Computed values

- MgZn₄O₅ (I4/mmm, tetragonal), point defect Sn_Zn (site 2 of 2), 1 in every 20 substituted: r2SCAN energy of substitution 3.0 eV
- Al₂SbAs (P4̄m2, tetragonal), point defect In_Al, 1 in every 16 substituted: PBE+D3 (remark: doubtful: it includes the strain energy of another functional's geometry) energy of substitution 0.3 eV